First-principles data

| Compound | Symmetry | System | Method | Remark | Energy of the lowest plasmon for the best-conducting or the mean polarisation [eV] |
|---|---|---|---|---|---|
| hexagonal Ta3WS8 | P6_3/mmc | - | r2SCAN, for the best-conducting or the mean polarisation | - | 1.15 |
| Heusler LuAu2In | - | - | r2SCAN, for the best-conducting or the mean polarisation | - | 12.21 |
| CaCdPb | P-62m | - | r2SCAN, for the best-conducting or the mean polarisation | above a zero of ε1 at 0.34 eV that is too damped to count | 10.63 |
| cubic SrTl3 | Fm-3m | wavelength: 532, thickness: 10 | PBEsol, for the best-conducting or the mean polarisation | - | 9.70 |
| MgNiB | Pnma | - | r2SCAN, for the best-conducting or the mean polarisation | above a zero of ε1 at 8.66 eV that is too damped to count | 18.09 |
| Hf3Hg2B4 | P-3m1 | - | r2SCAN+rVV10, for the best-conducting or the mean polarisation | - | 18.82 |
| orthorhombic CaPdCd2 | Cmcm | - | r2SCAN, for the best-conducting or the mean polarisation | - | 8.00 |
| tetragonal HfMoP | I4/mmm | - | r2SCAN, for the best-conducting or the mean polarisation | - | 21.38 |
| CaLuPd2 | P4/mmm | - | r2SCAN, for the best-conducting or the mean polarisation | - | 10.28 |
| tetragonal Hf4N5 | I4/m | - | r2SCAN, for the best-conducting or the mean polarisation | - | 1.58 |
| tetragonal LiSrBi2Br | I4/mmm | - | r2SCAN+rVV10, for the best-conducting or the mean polarisation | - | 11.72 |
| PdPtIn2 | Fm-3m | wavelength: 800, thickness: 10 | PBEsol, for the best-conducting or the mean polarisation | above a zero of ε1 at 2.43 eV that is too damped to count | 11.11 |
| orthorhombic KSbTe | Cmme | - | r2SCAN+rVV10, for the best-conducting or the mean polarisation | - | 5.14 |
| Cu3Au-type NaPb3 | - | - | r2SCAN, for the best-conducting or the mean polarisation | - | 12.19 |
| BaPd2P2 | I4/mmm | - | r2SCAN+rVV10, for the best-conducting or the mean polarisation | above a zero of ε1 at 2.58 eV that is too damped to count | 13.64 |
| Li2Mg2HgCd5 | Amm2 | - | r2SCAN, for the best-conducting or the mean polarisation | - | 8.77 |
| PtZnGe | Pnma | wavelength: 633, thickness: 10 | PBEsol, for the best-conducting or the mean polarisation | above a zero of ε1 at 2.81 eV that is too damped to count | 15.70 |
| tetragonal LiSn2 | P4/mmm | - | r2SCAN, for the best-conducting or the mean polarisation | - | 4.28 |
| cubic Sr2Pt | Fm-3m | wavelength: 633, thickness: 10 | PBEsol, for the best-conducting or the mean polarisation | - | 2.74 |
| CdTi2Si2N5 | R-3m | - | r2SCAN+rVV10, for the best-conducting or the mean polarisation | - | 15.02 |
| orthorhombic ZrPtAl | Pnma | - | r2SCAN, for the best-conducting or the mean polarisation | - | 16.61 |
| orthorhombic Y3ZnC | Cmcm | - | r2SCAN, for the best-conducting or the mean polarisation | above a zero of ε1 at 1.63 eV that is too damped to count | 12.64 |
| cubic LiPd4Al3 | Im-3m | - | r2SCAN, for the best-conducting or the mean polarisation | above a zero of ε1 at 2.91 eV that is too damped to count | 17.31 |
| orthorhombic NaCaHg | Pnma | wavelength: 350, thickness: 10 | PBEsol, for the best-conducting or the mean polarisation | - | 7.02 |
| orthorhombic Nb5N7 | Immm | wavelength: 633, thickness: 200 | PBEsol, for the best-conducting or the mean polarisation | - | 14.46 |
| LuSbTe | P4/nmm | - | r2SCAN+rVV10, for the best-conducting or the mean polarisation | - | 17.26 |
| tetragonal MgCuGe | P4/nmm | - | r2SCAN, for the best-conducting or the mean polarisation | - | 2.21 |
| Ac2MgTe7 | Cmmm | - | r2SCAN+rVV10, for the best-conducting or the mean polarisation | - | 2.36 |
| triclinic Sr2C7P | P-1 | wavelength: 633, thickness: 10 | r2SCAN+rVV10, for the best-conducting or the mean polarisation | - | 1.74 |
| trigonal Zr2CH2 | P-3m1 | - | r2SCAN+rVV10, for the best-conducting or the mean polarisation | - | 19.69 |
| orthorhombic MoPtSi | Pnma | - | r2SCAN, for the best-conducting or the mean polarisation | - | 23.38 |
| tetragonal Mg2PdIn2 | P4mm | wavelength: 633, thickness: 10 | r2SCAN, for the best-conducting or the mean polarisation | - | 11.66 |